| Compound | Symmetry | Functional | HSE06 direct–fundamental gap difference including SOC [eV] | Eg(HSE06) − Eg(HSE06+SOC) [eV] |
|---|---|---|---|---|
| Cu2ZnSiS4 | Pmn21, no. 31 | HSE06 with spin-orbit coupling | 0.00 | 0.00 |